surface step CH3N(ads) → CH2N(ads) + H(ads) on CsCl-structured RuSi(110) with mixed Ru/Si termination by harmonic transition-state theory on r2SCAN+rVV10//rev-vdW-DF2 (remark: the same calculation in rev-vdW-DF2 missed its lab check on barriers) → log10 k_fwd (s⁻¹) at 200 °C 5.1, log10 k_fwd (s⁻¹) at 300 °C 6.4, log10 k_fwd (s⁻¹) at 400 °C 7.4, log10(k_rev/s⁻¹) at 300 °C, per site at unit coverages 7.2
reaction Ru(acac)2(CO)2* → Ru(acac)2(CO)* + CO* on Al-terminated RuAl(100) precovered with 1.9 acac per nm², 1.61 nm² cell, acac: acetylacetonate by harmonic transition-state theory on rev-vdW-DF2 (remark: this method missed its lab check on clean surfaces' barriers; the barrier may be too high, as the path starts above the reactants' lowest state; the saddle has no imaginary mode on a rigid slab; may be too fast, as any rise to the separated fragments isn't counted) → log10 k_fwd (s⁻¹) at 200 °C -2.4, log10 k_fwd (s⁻¹) at 300 °C 0.3, log10 k_fwd (s⁻¹) at 400 °C 2.2
Zn–Ir pair (neutral atoms, isolated), projectile: Ir, target: Zn at rest, energy: lab frame, scattering: classical, potential: repulsive part, state: lowest found by scalar-relativistic r2SCAN (remark: not checked against measurements) → −(1/N)(dE/dx)_n at E = 394 eV 660 eV Å², −(1/N)(dE/dx)_n at E = 1182 eV 1280 eV Å², −(1/N)(dE/dx)_n at E = 3940 eV 2450 eV Å², −(1/N)(dE/dx)_n at E = 11820 eV 4160 eV Å²
fluorinated β-Ga2O3(010), θ(F) = 11.6 nm⁻², ligand transfer F* + CCl4 → Cl* + CFCl3, which hands Cl to a top Ga atom (originally bonded to 3 F and 2 O), 1.37 nm² supercell by r2SCAN+rVV10 (remark: not checked against measurements; the surface is metastable, as it has a lower form) → reactant adsorption energy before reaction (negative means binding) -0.68 eV, energy of the adsorbed products relative to the separated reactants, before desorption -0.66 eV
the gas-phase reaction Sr(NEtMe)2 → SrH(NEtMe) + MeN=CHMe by PBE0-D3(BJ) → absolute value of the TS imaginary frequency 212 cm^-1, breaking C-H bond length in the transition state 2.299 Å, breaking Sr-N bond length in the transition state 2.552 Å, Sr···H separation in the TS structure for the nascent bond 2.231 Å
N at the coincidence interface of Cu(111) with N-terminated WC-type TaN(0001), most stable interstitial site, one solute atom per 0.66 nm², matched at 4:3 surface cells, rotated by 30°, TaN strained by -0.6% and -0.6% by r2SCAN meta-GGA (remark: not checked against measurements; an idealized interface, with no sites tried inside the TaN) → solute trapping energy relative to an interstitial site in bulk Cu, negative if trapped -0.06 eV
silicon, antimony-vacancy pair (Sb(Si)–Va(Si)), charge 0, spin 1/2, about Cs symmetry, nucleus: Si with 4 Si at 2.35 to 2.36 Å, 3.83 Å from the atom with the most spin, mean of 2 alike by r2SCAN on HSE06 geometries (remark: the ground state is unsure; the isotropic part lacks core polarization) → Fermi-contact hyperfine coupling a for silicon-29 -28.5 MHz, axial spin-dipolar term b of the ²⁹Si A-tensor (A∥ = a_iso + 2b) -4.62 MHz
reaction VO⁺(g) → V(g) + O⁺(g) by ωB97M-V//ωB97X-D3(BJ) (remark: not checked against measurements; a ground state's spin is unsure) → energy of dissociation at 0 K 12.64 eV
adlayer of NO on the Si-terminated (10-12) surface of TaSi2, supercell area of 1.53 nm² by rev-vdW-DF2 (remark: not checked against measurements; the surface itself rearranges; at best metastable in rev-vdW-DF2; a forced packing, past saturation) → ΔE_ads per adsorbate (mean, 10.5 nm^-2, negative = exothermic) -1.88 eV
(111) surface of iridium with 25% of its fcc hollows occupied by oxygen in a 2×2 superstructure, surface Ir atom (bonded to 9 Ir, and to N of the adsorbate; 1.2 Å below the adsorbate-free surface's top heavy atom) beside reacted pyridine (split into C5H4N (on Ir and O) and H (on Ir)), θ = 0.98 nm⁻² by r2SCAN+rVV10 (remark: other products may be lower) → minimum Ir–Ir bond length 2.68 Å, largest bond length d(Ir–Ir) 2.76 Å, r(Ir_surf–N_ads) 2.09 Å
first transition state in the aqueous cleavage of the Sn-O bond of Sn(OH)3-OZn(OH)(H2O)2 (a cluster model of an oxide of In, Ga, Zn or Sn, such as IGZO or ITO) by HF2⁻, 3 further explicit waters, etchant at 1 mol/L, a path on which the metal first binds the new group; at this point: Sn-F forms by B3LYP-D4/C-PCM → Sn–O distance to the leaving group 2.113 Å, imaginary frequency magnitude 101 cm^-1, length of the forming Sn–F bond 2.920 Å, angle θ between the incipient bond and the bond to the leaving group (LG) 73 degrees
α-SiO2(0001) (quartz) with 9.7 geminal Si–OH groups per nm², B atom (bonded to 3 Cl, and to O of the surface) of intact adsorbed BCl3, θ = 0.70 nm⁻² by r2SCAN ΔSCF on r2SCAN+rVV10 geometries (remark: not checked against measurements) → ΔEB(B 1s) relative to B bound to 3 Cl in BCl3(g) -1.17 eV, B 1s CLS in the initial-state approximation, relative to B bonded to 3 Cl in an isolated BCl3 molecule -0.29 eV, screening term in ΔEB(B 1s) relative to B bound to 3 Cl in BCl3(g) -0.88 eV
elementary step cyclo[CH(CH2CH3)CH2CH2CH2CH2]* → cyclo[C(CH2CH3)CH2CH2CH2CH2]* + H* on the Ni(111) surface by optB88-vdW//rev-vdW-DF2 (remark: not checked against measurements) → ΔE_rxn (species adsorbed separately) 0.55 eV
amorphous In-Ga-O with In:Ga = 2:1, O atom (bonded to 3 In and 1 Ga at 1.95 to 2.40 Å), no defects, quench #1 by LAK on r2SCAN geometries (remark: such values missed their lab check; a learned potential made the glass; the sign means little, as η is near 1) → ¹⁷O quadrupolar coupling constant C_Q -2.67 MHz
H⁻ formation from gas-phase AuH by electron attachment with loss of atomic Au by PBE0-D3(BJ)//ωB97X-D3(BJ) (remark: not checked against measurements) → thermodynamic energy threshold E_thr at 0 K 2.36 eV
polar orthorhombic (Pca21) Hf0.5Zr0.5O2 with Mg on 3.12% of the cation sites, compensating vacancies on 1.56% of the O sites and uncompensated vacancies on 3.12% of the O sites, stress-free, one quasi-random Zr16Hf15MgO61 cell by r2SCAN+rVV10 → effective coordination number (ECN) of O 3.4, mean bond length around O 2.133 Å
H-free amorphous silicon oxycarbide with 9 at.% C (Si42C10O64 model), reaction Si-O + H2O → Si-OH + H-O of one molecule with one Si-O bond, breaking one 1.67 Å bond, chosen for its low saddle-point energy, between an attacked Si with 4 O ligands and a leaving O linking 2 Si at an angle of 133° by r2SCAN on r2SCAN+rVV10 geometries (remark: the same calculation in r2SCAN+rVV10 missed its lab check on reaction energies; the glass is a bond-switching model) → product-state energy with the free molecule plus empty glass as the zero of energy (negative = more stable) -1.48 eV
rutile cell of 8 TiO2 formula units in which 1 Al and 1 Ta occupy Ti sites, epitaxial (001) film at a biaxial strain of +2%, most stable of the arrangements tested, Cm phase, in the ideal rutile frame with a ≤ b by DFT (PBEsol) (remark: not checked against measurements) → lattice constant a 4.684 Å, cell length b 4.684 Å, unit-cell edge length c 2.917 Å, volume per formula unit 32.00 Å³, greatest deviation of any interaxial angle from 90° 0.2 degrees
bare Ru(0001), reaction HfCp2Cl2 → Hf(C5H5)2Cl* + Cl* (HfCp2Cl2 = dichlorobis(cyclopentadienyl)hafnium) at a full inhibitor layer of bis(dimethylamino)dimethylsilane (bound by SiMe2(NMe2)2 → SiC6H17N2* + ½ H2; 1.9 per nm²), 1.57 nm² cell, gas at 10 Pa by transition-state theory on optB88-vdW//r2SCAN+rVV10 (remark: not checked against measurements; an unconfirmed saddle; its electronic state is in doubt; the inhibitors move aside, over an unknown barrier; with estimated vibrations) → log10[k(250 °C)/s⁻¹] for the adsorbed precursor state reacting -0.6
near-interface Si dangling-bond defect backed by one N and two C at nitrided SiO2 on 4H-SiC(11-20), 0.6 Å into the 4H-SiC from interface 1, total charge 0, reaction: Si• + H2O → Si-OH + H by HISS (remark: one path at one site in one model; an end point may not be fully relaxed; more than one step, with one saddle converged; not checked against measurements) → ETS − EIS 1.02 eV, activation energy for the reverse reaction, Ea,r 1.00 eV
low-density amorphous InGaZnO4 (mass density 5.53 g/cm³) containing an H_i defect, site-averaged by HSE06 (relaxed in HSE06) (remark: a learned potential made the glass; not checked against measurements; only 11 of 32 sites gave a value; in r2SCAN it would probably ionise first at some sites; a larger cell would probably lower r2SCAN's barrier at some sites) → minimum barrier for a single hop converting M–H to hydroxyl, q = -1 1.09 eV
Al(iPrAMD)(CH3)2 adsorbate on (110)-oriented CoAl with a mixed Al–Co outermost layer, iPr-amd: N,N'-diisopropylacetamidinate by detailed balance with unit sticking on rev-vdW-DF2 (remark: this method missed its lab check on binding energies) → log10 k_des(200 °C) in s⁻¹ 7.4, log10 k_des(300 °C) in s⁻¹ 9.9, log10 k_des(400 °C) in s⁻¹ 11.6
3-layer stack of H-MoTe2 in AbA BcB AbA stacking, stacking read from the bottom up, capitals denote anions, perpendicular displacement field D/ε0, positive from bottom to top, ions clamped, steps taken as upper minus lower vacuum with the bare field's potential drop subtracted by r2SCAN+rVV10 (remark: not checked against measurements) → electrostatic potential step at D/ε0 = -2 V/nm -3777.2 mV, electrostatic potential step at D/ε0 = -1 V/nm -1888.2 mV, electrostatic potential step at D/ε0 = -0.4 V/nm -755.4 mV, electrostatic potential step at D/ε0 = 0 V/nm 0.0 mV, electrostatic potential step at D/ε0 = 0.4 V/nm 755.4 mV, electrostatic potential step at D/ε0 = 1 V/nm 1888.2 mV
the gas-phase reaction W((CH3)3CN)2(N(CH3)2)2 → W(CH3C(CH3)N)((CH3)3CN)(N(CH3)2)2 + CH3 by rev-vdW-DF2//PBE0-D3(BJ) (remark: not checked against measurements) → 298 K enthalpy of reaction 279.9 kJ mol⁻¹
tantalum metal (Im-3m), rhodium at a substitutional site (Rh(Ta)) by r2SCAN meta-GGA → Ω_rel (supercell size: 216 sites) -5.7 Å³, separation between the defect atom and its nearest Ta neighbour 2.83 Å, Bader charge of the Rh defect atom -1.48 e
amorphous In-Ga-Zn oxide (In:Ga:Zn = 2:2:1), In atom (bonded to 6 O; 2.87 Å from the defect) at interstitial H (charge -1; as a hydroxyl; nearest metals Ga at 2.3 Å, In at 2.5 Å, In at 2.7 Å, In at 2.9 Å and Zn at 3.2 Å) by LAK on r2SCAN geometries (remark: such values missed their lab check, which had only other elements; a learned potential made the glass; metals trap two of the electrons, and in HSE06 such forms are almost never as stable as charge +1) → ¹¹⁵In nuclear quadrupole coupling constant (C_Q) 150 MHz
wurtzite beryllia, substitutional cobalt impurity at the beryllium site (Co(Be)) by DD-RSH-CAM (remark: less sure for a partly filled d or f shell; a charge may not be stable; the host's gap may be too wide; this method missed its lab check) → charge-state transition level (2-/3-) referenced to the VBM 11.65 eV, charge-state transition level (2-/3-) under the CBM 0.02 eV
F-terminated Si0.5Ge0.5(100)-(2×1) surface with one F per dimer atom, etch step (*Ge)(*GeF)(*Si)SiF + HF(g) → (*Ge)(*Si)SiF2 + *GeHF (HF breaking the Si-Ge dimer bond), bonded neighbors of one Si in the initial state: F (1.59 Å), Si (2.36 Å), Ge (2.39 Å), Ge (2.47 Å), lateral cell area 1.22 nm² by rev-vdW-DF2//r2SCAN+rVV10 (remark: not checked against measurements; one random arrangement of the alloy) → reactant adsorption energy before reaction (negative means binding) -0.39 eV, energy of the product relative to the separated reactants -1.53 eV
tantalum mononitride (P-6m2), oxygen in an interstitial position (O(i)), most stable position, O coordination: 3 Ta + 6 N by r2SCAN meta-GGA (remark: rough, from a coarse k-mesh) → V_rel 10.1 Å³
the gas-phase reaction Ir(allyl)(CO)3 → Ir(allyl)(CO)2 + CO by PBE0-D3(BJ) → reactant Ir-C distance to the leaving group 1.936 Å, summed Wiberg-Mayer bond order to the departing ligand 0.74, relaxed force constant of the breaking bond 267 N/m, total Bader charge of the departing ligand in the reactant complex -0.14 e, electronic dissociation energy to unrelaxed fragments 167 kJ mol⁻¹
amorphous RuO2 film on Ru(0001) bearing 3.8 OH/nm² (model of the native oxide on Ru), tricarbonyl(trimethylenemethane)ruthenium adsorbed on a full inhibitor layer of aniline (bound by aniline + OH* → C6H6N* + H2O; 3.8 per nm²), less one molecule per cell,, lateral cell area 1.57 nm², under 10 Pa of gas by transition-state theory on r2SCAN+rVV10 (remark: not checked against measurements; one patch of a glass that a learned potential made; with estimated vibrations) → common logarithm of the fraction of sites occupied by the intact molecule at equilibrium at 250 °C, disregarding reactions -5.6
adsorbed cyclo[CH2CH2CH2CH2CH2] on the Si-terminated PtSi(011) surface (axes b < a < c) by r2SCAN+rVV10//rev-vdW-DF2 (remark: the same calculation in rev-vdW-DF2 missed its lab check) → energy of adsorption (negative = exothermic) -0.47 eV, E_form using CH4 gas and H2 gas as references 3.45 eV